DFT results

Compound, System, Functional, Remark, Result
Ta(110) at a terrace loading of 0.8 Cl/nm², "etch step *TaCl3 + *Cl → TaCl4(g) (the Ta is an adatom, and takes Cl from the terrace), 1.23 nm² supercell", transition-state theory on r2SCAN+rVV10, not checked against measurements; a higher saddle may lie on the way; its electronic state is in doubt; the products lie above the transition state, decimal logarithm of the rate constant for surmounting the barrier (s⁻¹) at T = 25 °C -0.6; decimal logarithm of the rate constant for surmounting the barrier (s⁻¹) at T = 250 °C 5.2; decimal logarithm of the rate constant for surmounting the barrier (s⁻¹) at T = 600 °C 8.3
clean Mo(110) surface versus an a-Ta2O5 surface with 4.7 OH groups per nm², "initial uptake of MoCl5 with no inhibitor, P_prec = 10 Pa", transition-state theory on r2SCAN+rVV10 (no better than guessing on published processes), "this method missed its lab check on sticking probabilities; first steps on ideal surfaces, not a film's selectivity; one patch of a glass that a learned potential made; the slab has a lower form; this approach missed its lab check on selectivity; uptake on Mo(110) may be too high; uptake on Ta2O5 may be too high", log10 of the uptake rate ratio of Mo(110) to Ta2O5 at 250 °C 0.0; log10 of the uptake rate ratio of Mo(110) to Ta2O5 at 400 °C 0.0; log10 of the uptake rate ratio of Mo(110) to Ta2O5 at 550 °C 0.0